ordered Ga0.5Al0.5As0.5Sb0.5 (P3m1, No. 156), constrained to the GaAlPSb lattice by r2SCAN meta-GGA → compression modulus 80 GPa
Ag3In4 (I4/mmm, No. 139), -1.5% uniaxial strain parallel to [001] by r2SCAN meta-GGA → computed bandgap energy 0.00 eV
ordered ZnS0.5Se0.5 (R3m, No. 160) by DFT (PBE) → electron effective mass 0.13 m_e
Ca3Ag3P2Sb (P-6, No. 174) by PET-OMat-S (machine-learned potential) → enthalpy of formation -0.71 eV atom⁻¹
wurtzite AlAs (P63mc), +1.5% uniaxial strain along [1-100], other dimensions held by DFT (PBE) → wavenumber of the lowest-lying optical phonon at the Brillouin zone centre (negative if imaginary) 71.07 cm⁻¹
ordered Sn0.5Ge0.25Si0.25 (C2/m, No. 12) by HSE06 hybrid DFT → computed bandgap energy 0.15 eV
InSc2F9 (Cmmm, No. 65) by PET-MAD-S 1.6 (machine-learned potential) → compression modulus 96 GPa
CsCl-type GdCd (Pm-3m) by PET-OMat-S (machine-learned potential) (remark: without LO-TO splitting) → ω_max(Γ) 104 cm⁻¹
PdNiSi2 (Pmn21, No. 31) by DFT-LDA → cell parameter a 3.378 Å, unit cell dimension b 5.337 Å, cell length c 5.783 Å, crystal density 7.048 g/cm3, average distance from each atom to its closest neighbor 2.318 Å, minimum first-shell distance around Si 2.317 Å
half-Heusler TiPtGe (F-43m), +1.6% biaxial strain in the (001) plane by DFT (PBEsol) → directionally averaged hole effective mass (harmonic mean) 0.636 m_e, strain energy E_s 5.013 meV/atom, half-trace of the in-plane stress tensor (compression negative) 3.001 GPa
ordered SnZr0.5Ti0.5O3 (P4/mmm, No. 123) by DFT (PBE) → enthalpy of formation -2.26 eV atom⁻¹
ordered In0.75Ga0.25AlO3 (R3, No. 146) by HSE06 hybrid DFT → computed bandgap energy 4.48 eV